compound; space group; system; theory; remark; result
wurtzite GaN; P63mc; Cd on Ga's site next to Fe on Ga's site, charge 0, spin 2, about C1 symmetry, nucleus: Ga with 4 N at 1.93 to 1.97 Å, 3.19 Å from the atom with the most spin; HSE06; the isotropic part lacks core polarization; "principal ⁶⁹Ga hyperfine value (smallest in size) 11.5 MHz; principal ⁶⁹Ga hyperfine value (middle in size) 12.2 MHz; principal ⁶⁹Ga hyperfine value (largest in size) 15.9 MHz"
amorphous In-Zn-O with In:Zn = 1:5; -; "H atom (neighbours Zn at 1.66 Å (which has 3 O), Zn at 1.76 Å (4 O), Zn at 2.22 Å (4 O); nearest O at 2.39 and 2.55 Å) at interstitial H (charge -1; as H on metal; nearest metals Zn at 1.7 Å, Zn at 1.8 Å, Zn at 2.2 Å, Zn at 2.7 Å and Zn at 2.7 Å)"; LAK on r²SCAN geometries; "such values missed their lab check, which had only other elements; a learned potential made the glass; usually not the lowest form at this charge"; "quadrupole coupling C_Q of ²H 0.049 MHz; field-gradient asymmetry η 0.61"
silicon vacancy close to the Si(111)/Si3N4 interface; -; 7.0 Å into the Si from interface 1, at a site bonded to 4 Si; r2SCAN; "one site in one model; shallow levels aren't counted"; "stable charge with the Fermi level at the VBM of Si 0.00 e; stable charge with the Fermi level at the CBM of Si -1 e"
Si(100)-(2×1), with one H on each dimer atom, after 6.8 exchanges per nm² of H for F; -; one impact of a neutral 25 eV Ar atom, incident along the normal, aimed at a point 0.1 Å from the highest Si atom, on a line that passes 0.59 Å from F 1.5 Å above the top and 0.10 Å from Si at the top, slab at 0 K, depths below the host's highest atom, negative above it; r²SCAN molecular dynamics; one trajectory, not a mean; "kinetic energy of the slab (at 285.9 fs) 8.73 eV; kinetic energy of the slab (at 369.9 fs) 6.62 eV"